First-principles data

HISS gives oxygen vacancy with incorporated nitrogen near the interface between amorphous HfO₂ and the amorphous In₃GaZn₂O₈ beneath it (at a depth of 0.0 Å in amorphous HfO₂ from interface 2) (remark: one site in one model; the glass itself may hold the carrier; includes a wider rearrangement of the stack; the same calculation in HSE06 missed its lab check) an Et − Ev (+2/-1), a-In₃GaZn₂O₈ of 2.65 eV.
r²SCAN gives oxygen vacancy with incorporated hydrogen near the interface between amorphous Al₂O₃ and the amorphous In₃GaZn₂O₈ beneath it (at a depth of 5.2 Å in amorphous Al₂O₃ from interface 1) (remark: one site in one model; one charge is only metastable; the passivant doesn't stay bonded at the defect; includes a wider rearrangement of the stack; the same calculation in HSE06 missed its lab check) an Et − Ev (+3/+1), a-In₃GaZn₂O₈ of 1.99 eV.